compound, symmetry, system, method, largest on-site spin moment [μ_B]
SnGeO4, Cmmm, "V_Ge^{0} defect, 24-atom cell", PBEsol, 0.472
β-Si3N4, -, "V_N^{0} defect (site 1 of 2), 28-atom cell", PBE, 0.103
GaTiCl6, R3, "nanosheet, 2 layers", PBEsol, 0.620
HgMnRb2F6, Fm-3m, -, PBEsol+U, 4.620